Simulation summary

Task: estimate the DFT (r2SCAN) result for NaFeVS3 (P2_1/m).
Answer: electron mass (along b) 2.4 m_e, electron mass (at 2° from [101]) 6.1 m_e and electron mass (at 16° from [10−1]) 45 m_e

Task: estimate the r²SCAN+rVV10 result for HgICl2 (P-1).
Answer: electron mass (along a) 0.036 m_e, electron mass (along b) 13 m_e and electron mass (normal to the ab plane) 26 m_e

Q: What does DFT (r2SCAN) give for RbC6O2Br4 (P2_12_12_1)?
A: The electron mass (along c) is 2.1 m_e and the electron mass (along a) is 5.3 m_e.

Q: What does r²SCAN+rVV10 give for Mg(O2)F2 (C2/m)?
A: The electron mass (along a) is 2.5 m_e and the electron mass (along b) is 5.0 m_e.

Task: estimate the r²SCAN+rVV10 result for K3Os(SO2)(CN)4·H2O (P-1).
Answer: electron mass (at 16° from the normal to the bc plane) 50 m_e

Task: estimate the r²SCAN+U result for SrV4O9 (P4/n).
Answer: electron mass (in the ab plane) 6.3 m_e

Q: What does r²SCAN+U give for NiAlTeO6 (P4_2nm)?
A: The electron mass (in the ab plane) is 11 m_e and the electron mass (along c) is 1.7 m_e.

Task: estimate the r²SCAN+U+rVV10 result for Rb3MnBr5 (I4/mcm).
Answer: electron mass (in the ab plane) 0.95 m_e and electron mass (along c) 0.90 m_e

Task: estimate the r²SCAN+rVV10 result for Ba2SnAsP (P21/m).
Answer: electron mass (along b) 0.18 m_e, electron mass (at 12° from c) 3.4 m_e and electron mass (at 12° from the normal to the bc plane) 4.5 m_e

Task: estimate the DFT (r2SCAN) result for Na7Al3O8 (P-1).
Answer: electron mass (at 23° from the normal to the ac plane) 0.43 m_e, electron mass (at 9° from [011]) 0.44 m_e and electron mass (at 9° from a) 0.46 m_e

Task: estimate the r²SCAN+rVV10 result for PbHg2Cl6 (P-1).
Answer: electron mass (at 6° from [1−10]) 0.69 m_e, electron mass (at 26° from [11−1]) 0.92 m_e and electron mass (at 5° from [101]) 3.3 m_e

Task: estimate the DFT (r2SCAN) result for ordered Sr0.5Ca0.5AgP (P-3m1).
Answer: electron mass (in the ab plane) 0.49 m_e and electron mass (along c) 2.4 m_e

Task: estimate the r²SCAN+U+rVV10 result for MnIBr (P2_1/c).
Answer: electron mass (along c) 0.92 m_e and electron mass (along b) 0.98 m_e

Q: What does DFT (r2SCAN) give for iron arsenide sulfide (FeAsS) (P2_1/c)?
A: The electron mass (at 21° from the normal to the ab plane) is 2.3 m_e, the electron mass (at 21° from a) is 3.1 m_e and the electron mass (along b) is 4.0 m_e.

Task: estimate the DFT (r2SCAN) result for NdCuO2 (R-3m).
Answer: electron mass (in the ab plane) 0.62 m_e and electron mass (along c) 0.72 m_e

Task: estimate the DFT (r2SCAN) result for SnAs2O7 (P21/c).
Answer: electron mass (along b) 0.48 m_e and electron mass (across that direction) 0.49 m_e

Task: estimate the DFT (r2SCAN) result for hilgardite-4M (Ca2B5O9Cl·H2O).
Answer: electron mass (at 25° from [10−1]) 0.53 m_e and electron mass (across that direction) 0.59 m_e

Q: What does DFT (r2SCAN) give for AcZn2PN4 (I-42m)?
A: The electron mass (in the ab plane) is 0.27 m_e and the electron mass (along c) is 0.30 m_e.

Q: What does r²SCAN+rVV10 give for K2NaP (P6_3/mmc)?
A: The electron mass (in the ab plane) is 0.19 m_e and the electron mass (along c) is 0.21 m_e.

Task: estimate the r²SCAN+U result for KNi(SeO4)2 (P-1).
Answer: electron mass (at 7° from the normal to the bc plane) 14 m_e and electron mass (at 8° from b) 35 m_e

Q: What does r²SCAN+U+rVV10 give for CsNaMoBr6 (P312)?
A: The electron mass (in the ab plane) is 2.3 m_e and the electron mass (along c) is 4.8 m_e.

Q: What does r²SCAN+rVV10 give for CsCeGeSe4 (P2_1)?
A: The electron mass (along b) is 1.5 m_e and the electron mass (at 6° from the normal to the bc plane) is 20 m_e.

Q: What does DFT (r2SCAN) give for Li2EuGeSe2S2 (C2)?
A: The electron mass (at 12° from the normal to the bc plane) is 0.41 m_e, the electron mass (along b) is 0.52 m_e and the electron mass (at 12° from c) is 0.53 m_e.

Task: estimate the r²SCAN+rVV10 result for Na2SrNpCl8 (P2/m).
Answer: electron mass (along [101]) 11 m_e and electron mass (along b) 13 m_e